DFT results

r²SCAN+SOC run on Sc5SbBi4 [Immm, #71], neutral Cu_i, periodic cell with 30 atoms finished: density of states within about 0.4 eV of the Fermi energy = 0.244 states/eV per atom
r²SCAN+D3(BJ) run on Hf2TiTaS2Te5Se [Pm, #6] finished: density of states within about 0.4 eV of the Fermi energy = 0.416 states/eV per atom, mixing energy relative to Hf3TaS2Te5Se and Ti3TaS2Te5Se in the Pm structure = -3.935 meV atom⁻¹
r2SCAN run on SnSi5C4Ge2 [Pmm2, #25], neutral V_C (site 1 of 4), periodic cell with 48 atoms finished: density of states within about 0.4 eV of the Fermi energy = 0.084 states/eV per atom
r2SCAN run on Y12Ni6Sn [Im-3, #204], neutral V_Y, periodic cell with 38 atoms finished: density of states within about 0.4 eV of the Fermi energy = 0.813 states/eV per atom